[r²SCAN+rVV10] Si(100)-(2×1), with one H on each dimer atom, reaction Si-H* + Y(MeCp)3 → Si-Y(MeCp)2* + MeCpH (ligand exchange on a hydrogen-ended surface), 1.18 nm² cell (remark: its k-points omit Γ, so the gap may be too wide): ε_HOMO of the starting slab relative to the vacuum level = -5.26 eV, energy of the slab's lowest unoccupied state relative to the vacuum level before reaction = -3.56 eV, E_HOMO − E_vac of the slab after the reaction step with any gaseous product removed = -4.30 eV
[r²SCAN+rVV10] hydroxylated α-cristobalite SiO2(101) (single silanols, 4.9 OH/nm²), reaction O-GaMe2* + tBuOH → O-GaMe(OtBu)* + CH4 (co-reactant's ligand exchange; following O-H* + GaMe3 → O-GaMe2* + CH4; the grafted Ga is bonded to one O and one OH of the surface), 1.63 nm² supercell: ε_HOMO of the starting slab relative to the vacuum level = -6.75 eV, energy of the slab's lowest unoccupied state relative to the vacuum level before reaction = -1.49 eV, change in the supercell dipole moment along the outward surface normal from the pre-reaction surface to the TS = 0.71 e Å
[r²SCAN+rVV10] β-phase Si3N4(0001) at coverages of 6.0 NH2 nm⁻² and 6.0 NH nm⁻², reaction N-H* + ZnMe2 → N-ZnMe* + CH4 (first ligand exchange), 1.50 nm² supercell: E_HOMO − E_vac of the slab after the reaction step with any gaseous product removed = -4.38 eV, slab ε_LUMO referenced to the vacuum level (after the step, any evolved gas removed) = -0.72 eV, change in outward dipole moment per cell from the pre-reaction to the post-reaction surface (any gaseous product removed) = -0.11 e Å